DFT results

We ran r2SCAN with independent particles and HSE06's gap, at long wavelengths on Ba3Mo2O9 (R-3c) (gap: HSE06, wavelength: 589, thickness: 500) and found that its static refractive index in the independent-particle approximation is 2.09 and its Δn(ω→0) in the IPA is 0.118.